Calculated properties

At the DFT (r2SCAN) level, Mg2CdHgTe4 (magnesium cadmium mercury telluride) (#82) (+3% (001) biaxial strain) shows an atomic volume of 35 Å³ per atom.
According to BEEF-vdW, ZrMnGe (I4/mmm) (+0.75% uniaxial strain along [001]) has an atomic volume of 17 Å³ per atom.
At the PBEsol+D3(BJ) level, Ca2ZnO3 (calcium zinc oxide) (#164) shows an atomic volume of 12 Å³ per atom.
According to AM05, Pt3Ni3PdSi2 (platinum nickel palladium silicide) (#119) (under 6 GPa pressure) has an atomic volume of 14 Å³ per atom.